Simulation summary

- electron-attachment-induced fragmentation of vapor-phase SnH2Br2 into SnH2Br⁻ and neutral Br: CCSD(T)//ωB97X-D3(BJ) (remark: not checked against measurements) 0 K thermochemical limit for the reaction 0.67 eV
- formation of AlH* and N(CH3)3* from AlH(N(CH3)3)* on the (0001)-oriented Ru surface: harmonic transition-state theory on optB88-vdW//rev-vdW-DF2 (remark: the same calculation in rev-vdW-DF2 missed its lab check on barriers) log10 of the forward rate constant in s⁻¹ at 200 °C 1.1, log10 of the forward rate constant in s⁻¹ at 300 °C 3.3, log10 of the forward rate constant in s⁻¹ at 400 °C 4.8, log10 of the reverse rate constant in s⁻¹ at 300 °C, per site at unit coverages 7.3
- Al(CH3)I* dissociation to AlI* + CH3* on Al3Ta(110)-Al: harmonic transition-state theory on rev-vdW-DF2 (remark: this method missed its lab check on barriers; the saddle has no imaginary mode on a rigid slab; the surface itself rearranges) log10 of the forward rate constant in s⁻¹ at 200 °C 3.6, log10 of the forward rate constant in s⁻¹ at 300 °C 5.1, log10 of the forward rate constant in s⁻¹ at 400 °C 6.1
- AlMo3 (Pm-3n, no. 223), F at a vacancy trap on the Al sublattice, F coordinated by 5 Mo: r2SCAN meta-GGA F Bader charge -0.78 e, Bader atomic volume of fluorine 9.0 Å^3